Compound	System	Method	Remark	Adsorption-induced vacuum level shift ΔE<sub>vac</sub> (relative to the surface without adsorbate) [eV]
HfO<sub>2</sub>(001) (monoclinic, clean surface)	intact adsorbed AlMe2Cl, at a coverage of 0.95/nm²	r²SCAN on r²SCAN+rVV10 geometries	the surface is metastable, as it has a lower form; a bond of the surface opens	0.32
α-cristobalite SiO<sub>2</sub>(101) with 4.9 Q³ silanols/nm²	intact adsorbed bis(N,N'-diisopropylacetamidinato)magnesium, at a coverage of 0.61/nm²	r²SCAN on r²SCAN+rVV10 geometries	at best metastable, as a reacted form is lower	-0.63